DFT results

## InSb (space group P3m1), Se incorporated on the In sublattice, substitution level 1/18
r2SCAN results
remark: doubtful: the moment doesn't fit the electron count, so bands are partly filled on this k-mesh
computed largest spacing between adjacent energy levels near the Fermi level: 0.268 eV
computed energy separation between the highest filled and lowest empty states: 0.000 eV
experimental value: undoped InSb (zincblende, F-43m): band gap = 0.18 eV (298 K)

## β-Al₂TiO₅ (space group Cmcm), Ni incorporated on the Al sublattice, substitution level 1/12
PBE0 results
computed largest spacing between adjacent energy levels near the Fermi level: 2.761 eV
computed energy separation between the highest filled and lowest empty states: 2.761 eV
net spin magnetization integrated over the cell: 1 μB
largest single-site spin moment (m_max): 0.908 μB